Computed values

[optB88-vdW//r2SCAN+rVV10] TiN (100), bare, reaction [C5H7O2]* + Zr(NMe2)4 → NMe2* + [C5H7O2]Zr(NMe2)3* (Zr(NMe2)4 = tetrakis(dimethylamido)zirconium) at a full inhibitor layer of acetylacetone (enol) (bound by Hacac → C5H7O2* + ½ H2; 3.4 per nm²), less one molecule per cell,, supercell area of 1.78 nm² (remark: not checked against measurements): apparent activation energy relative to the separated reactants = 0.67 eV, ΔE‡ (from the adsorbed state) = 1.56 eV